First-principles data

* AlN(10-10) clean surface, reaction AlCl3(g) → AlCl2* + Cl* (dissociative adsorption; AlCl2 goes to the N atom and Cl to the Al atom) at two bonded surface atoms (bare Al and bare N), periodic surface cell, 1.23 nm²: RPBE//r2SCAN+rVV10 (remark: not checked against measurements) precursor-state adsorption energy before reaction (negative = bound) -2.86 eV, reaction energy with the separated reactants as the zero of energy, to the product -3.04 eV
* wurtzite AlN:Sc with 33.3% cation substitution and Sc columns running along the c axis, Al32Sc16N48 cell at its equilibrium lattice parameters: DFT (LDA) v_L along c at constant D 8.77 km/s
* adatom of Mo on free-standing monolayer MoS2 (2H) under 2% biaxial compression: r2SCAN+rVV10 (remark: the same atoms are lower as another defect; not checked against measurements) E^f[D^0] with bcc Mo as the Mo reservoir 4.91 eV, neutral-state formation energy at the Mo-rich chemical potential limit 4.91 eV, neutral-state formation energy at the S-rich chemical potential limit 7.64 eV
* ScH2⁺ + H + 2e⁻ channel in electron ionization of gaseous ScH3: B2GP-PLYP-D3(BJ)//ωB97X-D3(BJ) (remark: not checked against measurements; a ground state's spin is unsure) 0 K thermochemical limit for the reaction 9.68 eV
* beta-silicon nitride (P6_3/m, No. 176), point defect As_{N}, orientation-averaged, defect conc. 1E20/cm3, N site (Wyckoff 6h), net charge +2, interstitial-like As next to the vacated site, excl. carrier scattering of phonons: PBEsol (partly with r2SCAN force constants) + T-matrix and Boltzmann transport (remark: the same calculation in r2SCAN missed its lab check on dopants that give free carriers; the defect's scattering is probably a little low; this method makes the pure crystal's conductivity far too high) lattice thermal conductivity at 300 K with defect scattering from force-constant changes only 53.1 W/(m·K)
* Sr-Zr codoped zincblende GaN with 16.7% and 16.7% of the cations replaced, respectively, σ = 0, single SQS configuration, Ga32Sr8Zr8N48: DFT (LDA) (remark: not checked against measurements) unit-cell dimension a 4.691 Å
* homogeneous gas reaction WOF4 + CH3 → WOF3 + CH3F (abstraction route): ωB97M-V//ωB97X-D3(BJ) (remark: this method missed its lab check on activation energies; strong spin-orbit coupling is left out) activation enthalpy at 298 K relative to the separated reactants on the doublet surface 94.2 kJ mol⁻¹
* pair of neutral Xe and Hg atoms in vacuum, lowest-lying state found, taken as positive with the positive pole at Hg: scalar-relativistic r2SCAN dipole moment at R = 0.4 Å -2.32 D, dipole moment at R = 0.45 Å -2.84 D, dipole moment at R = 0.5 Å -0.28 D, dipole moment at R = 0.6 Å -1.68 D, dipole moment at R = 0.7 Å -1.21 D, dipole moment at R = 0.8 Å 1.56 D
* Cu self-diffusion along the Σ13 (431)[-111] symmetric tilt grain boundary in fcc Cu: DFT (PBEsol) (remark: the same calculation in r2SCAN missed its lab check) VFE of Cu 0.18 eV, Cu self-interstitial formation energy 0.14 eV
* Al3Nb (niobium trialuminide) (I4/mmm, No. 139), point defect Nb_{Al}, multiplicity 2, point symmetry D_4h, Strukturbericht D0_22: r2SCAN + dilute-defect thermodynamics (remark: not checked against measurements) effective formation energy at 300 °C in the stoichiometric crystal 1.86 eV, apparent activation energy of defect formation at 300 °C for a 0.2 at.% Al excess 4.35 eV, apparent activation energy of defect formation at 300 °C for a 0.2 at.% Nb excess 0.00 eV
* the gas-phase reaction SiCl3(OMe) → SiHCl3 + HCHO: PBE0-D3(BJ) (remark: not checked against measurements) enthalpy of activation, ΔH‡, at T = 298 K for one step 327.2 kJ mol⁻¹, entropy change from reactants to transition state at 298 K and 1 bar, one step -12 J/(mol K)
* amorphous InGaZnO4 cooled from the melt at 3 K/ps, O atom (bonded to 1 In, 1 Ga and 2 Zn; 2.88 Å from the defect) at an O vacancy holding two H (charge +2; as one H on metal and a hydroxyl; the missing O was bonded to 2 In, 1 Ga and 1 Zn; nearest metals Ga at 1.9 Å, Zn at 2.1 Å, In at 2.3 Å, In at 2.5 Å and Zn at 3.3 Å): DFT (r2SCAN) (remark: such values missed their lab check; a learned potential made the glass) electric quadrupole coupling constant C_Q of the O-17 nucleus 1.84 MHz, electric-field-gradient (EFG) asymmetry η 0.29
* In in place of one W atom 2.2 Å below the W(110) surface: rev-vdW-DF2 height h of In above the top atoms of the bare surface -2.14 Å, In displacement from the ideal lattice site 0.02 Å, shortest In–W distance 2.81 Å, AIM atomic charge q_In 0.12 e, max. host atom displacement 0.16 Å
* IrF2* dissociation to IrF* + F* at the (111) surface of iridium: harmonic transition-state theory on optB88-vdW//rev-vdW-DF2 (remark: the same calculation in rev-vdW-DF2 missed its lab check on barriers) log10(k_f/s⁻¹) at 200 °C 10.8, log10(k_f/s⁻¹) at 300 °C 11.0, log10(k_f/s⁻¹) at 400 °C 11.2, 300 °C reverse rate constant per site at unit coverages, log10(k/s⁻¹) 8.4
* non-crystalline In–Ga–Zn oxide with [In]:[Ga]:[Zn] = 1:1:2, O atom (of a hydroxyl; neighbours Zn at 1.92 Å (which has 4 O), Zn at 2.01 Å (4 O), In at 2.45 Å (6 O); H at 0.988 Å; 0.99 Å from the defect) at interstitial H (charge +1; as a hydroxyl; nearest metals Zn at 2.3 Å, Zn at 2.5 Å, Ga at 2.5 Å, In at 2.9 Å and Ga at 3.0 Å): HSE06 ΔSCF on r2SCAN geometries (remark: a learned potential made the glass; without the cell's charged background, about 0.2 eV higher per unit of positive charge) O 1s XPS binding energy shift vs. the mean over O atoms in the defect-free film 1.10 eV
* Ni(111)/w-Al0.75Sc0.25N(0001)/Ni(111) capacitor in short circuit, single-domain film of 8 cation layers, minority cations ordered in zigzag chains, sharp interfaces, fcc Ni electrodes strained to the film lattice: HSE06 band edges on the r2SCAN+rVV10 line-up (remark: this method missed its lab check) n-type SBH (polarization away from the interface) 2.40 eV, electron Schottky barrier height with polarization pointing toward the interface 2.69 eV, hole SBH at the interface on the tail side of the polarization vector 2.65 eV, hole barrier Φ_h at the interface with positive bound polarization charge 2.37 eV